Crystal, Symmetry, Case, Method, Remark, Result
orthorhombic copper(III) oxide, "Fdd2, orthorhombic", "Cu self-interstitial, Δμ from equilibrium with the host's decomposition products", r²SCAN with HSE06 band edges, further charges may be stable, formation energy at the VBM for charge state +3 -1.87 eV; formation energy at the VBM for charge state +2 -1.33 eV
tetragonal Mg4CdS5, "I-4m2, tetragonal", "Cd on the S site, 4f site at (0, 0.5, 0.05), at the chemical potential limit giving the lowest defect formation energy", r²SCAN with HSE06 band edges, -, formation energy at the VBM for charge state +4 -1.11 eV; formation energy at the VBM for charge state +3 -1.27 eV; formation energy at the VBM for charge state +2 -1.11 eV; formation energy at the VBM for charge state +1 1.09 eV; formation energy at the VBM for charge state 0 3.55 eV; formation energy at the VBM for charge state -1 7.13 eV